Calculated properties

Calculations on grain boundary diffusion of S along the Σ5 (210)[001] symmetric tilt grain boundary in fcc Ag with r²SCAN (remark: this method missed its lab check; may depend on the cell's width) yield a segregation energy, E_seg, with respect to the most stable bulk site in Ag (negative for attraction) of -0.57 eV.